Computed values

## SnCdBa2H8 (P4mm, #99), -1% isotropic strain within the (001) plane
PBE+D3(BJ) results
atomic volume: 14.4 A^3/atom